compound, symmetry, system, method, ⟨d_NN⟩ [Å], slab thickness between the outermost nuclei [Å], min. internuclear distance [Å]
Sc3CoC4(100), Immm, 6.8 Å film, LDA, 1.800, 5.253, 1.345